{"compound": "methylated amorphous SiO2 (a model of SiOCH), with 2.8 Si-CH3 and 1.4 OH per nm²", "system": "reaction O-[C6H15Si]* + Ru(EtCp)2 → O-Ru(EtCp)* + [C6H15Si]EtCp (Ru(EtCp)2 = bis(ethylcyclopentadienyl)ruthenium) at a full inhibitor layer of (tert-butyl)(dimethylamino)dimethylsilane (bound by SiMe2(tBu)(NMe2) + H* → SiC6H15* + C2H7N; 0.7 per nm²), 1.45 nm² cell", "method": "HSE06-D3(BJ)//r2SCAN+rVV10", "remark": "not checked against measurements; a structure isn't fully relaxed; from a constrained structure, not a true saddle; one patch of a glass that a learned potential made; the slab may have a lower form", "ΔE‡ relative to the separated reactants [eV]": 2.69, "activation barrier relative to the adsorbed state [eV]": 3.61}
{"compound": "thermal ALD of TiAl on Al-terminated γ-TiAl(110) from Ti(N(CH3)2)4, then AlH3(N(CH3)3)", "system": "doses: 10 Pa for 2 s then 100 Pa for 10 s, with 5 s purges", "method": "a mean-field microkinetic model on rev-vdW-DF2 (worse than guessing on published processes)", "remark": "this model missed its lab check; the model has no sink for the precursor's carbon, so any that stays limits growth; some by-products' volatility is assumed; saturation is unsure, as dense layers rebuild the surface; no growth of TiAl, with solid TiN favoured; that may be false, as this functional puts deposition too far uphill; not yet steady", "net Al deposition per ALD cycle at 100 °C [atoms/nm²]": 0.012, "net Ti deposition per ALD cycle at 100 °C [atoms/nm²]": 0.00}
{"compound": "the gas-phase ion-pair formation e⁻ + BCl2(StBu) → BCl2⁻ + StBu⁺ (rearranged) + e⁻", "method": "B2GP-PLYP-D3(BJ)//ωB97X-D3(BJ)", "remark": "not checked against measurements", "thermochemical threshold Eth(0 K) [eV]": 9.50}
{"compound": "2H-MoS2", "space_group": "P63/mmc", "system": "N on S's site next to interstitial H, 2H polytype, at the measured lattice, charge 0, C3v symmetry, local vibrational mode: the 3rd highest of 5", "method": "DFT-r2SCAN", "harmonic vibrational frequency [cm⁻¹]": 611, "harmonic wavenumber with deuterium substituted for the hydrogen atom of the defect [cm⁻¹]": 593, "harmonic frequency ω with nitrogen-15 substituted for the defect's nitrogen-14 atom [cm⁻¹]": 594}
{"compound": "the reaction HCOOH* → COOH* + H* on Ru(0001) precovered with 1.3 PhEt per nm²", "system": "1.59 nm² cell, PhEt: ethylbenzene", "method": "rev-vdW-DF2", "remark": "this method missed its lab check on clean surfaces' barriers; the clean surface's cell may differ in width", "ΔΔE_TS (covered − clean, each vs. gas phase) [eV]": 0.11}
{"compound": "bare NiSi(010), in the setting Pnma, whose b is the shortest axis", "system": "Br atom (bonded to Si of the surface) of adsorbed atomic Br, coverage 0.89 per nm²", "method": "r2SCAN on r2SCAN+rVV10 geometries", "remark": "the thin slab distorts; the surface is metastable, as it has a lower form", "ground-state q_Bader(Br) [e]": -0.68, "Bader charge of Br with the core hole (hole charge included) [e]": -0.04, "core-hole-induced increase in the adsorbate's Bader electron count (overestimates CT)": 0.37}
{"compound": "gas-phase dissociative ionization e⁻ + Y(OMe) → Y + OCH3⁺ (rearranged) + 2 e⁻", "method": "ωB97M-V//ωB97X-D3(BJ)", "remark": "not checked against measurements; an atom's spin-orbit lowering may be too small", "thermochemical threshold Eth(0 K) [eV]": 12.24}
{"compound": "a-In-Zn-O (In:Zn = 1:1) containing an H_i defect", "system": "model 4 (162 atoms/cell)", "method": "DD-PBE0 + transition-state theory with r2SCAN prefactors", "remark": "a learned potential made the glass; the activation energy is too high, to judge by measurements; corrected for the glass's own relaxation", "common logarithm of the defect's diffusion coefficient in cm² s⁻¹, charge state +1, 100 °C": -20.8, "common logarithm of the defect's diffusion coefficient in cm² s⁻¹, charge state +1, 200 °C": -16.8, "common logarithm of the defect's diffusion coefficient in cm² s⁻¹, charge state +1, 300 °C": -14.2, "common logarithm of the defect's diffusion coefficient in cm² s⁻¹, charge state +1, 400 °C": -12.3}